Calculated properties

Calculations on Li2Ge5 [No. 127] with PET-OMAD-S (machine-learned potential) yield a ΔH_f of -0.12 eV atom⁻¹. Calculations on Lu2InGaO6 [No. 187] with PBE (remark: doubtful: it includes the strain energy of another functional's geometry) yield a ΔH_f of -2.67 eV atom⁻¹. Calculations on Hf2AlC MAX phase [No. 194] with r2SCAN yield a ΔH_f of -0.82 eV atom⁻¹. Calculations on RbCaBr2I [No. 51] with r2SCAN+D4 yield a ΔH_f of -2.22 eV atom⁻¹. With PET-OMat-S (machine-learned potential), we obtain for Ti2Ru4AgAl3 [No. 99] a ΔH_f of -0.60 eV atom⁻¹. Calculations on RbCuTaN2 [No. 115] with WC (remark: doubtful: it includes the strain energy of another functional's geometry) yield a ΔH_f of -0.31 eV atom⁻¹. With PBEsol, we obtain for WRe3 [No. 123] a ΔH_f of 0.21 eV atom⁻¹. With PET-MAD-S 1.6 (machine-learned potential), we obtain for AlCu [No. 2] a ΔH_f of -0.23 eV atom⁻¹. Experiment gives AlCu (η2, C2/m) a formation enthalpy of -39.9 kJ/mol. With PBE, we obtain for SnSi5C4Ge2 [P3m1] a ΔH_f of 0.34 eV atom⁻¹. Calculations on anti-CdI2-type Ti2O with SevenNet-0 (machine-learned potential) yield a ΔH_f of -1.85 eV atom⁻¹. With PBE+U, we obtain for Li4BiNi3O8 [No. 166] a ΔH_f of -1.63 eV atom⁻¹. With PET-MAD-S 1.6 (machine-learned potential), we obtain for HgZn2Sn3P6 [No. 115] a ΔH_f of -0.18 eV atom⁻¹.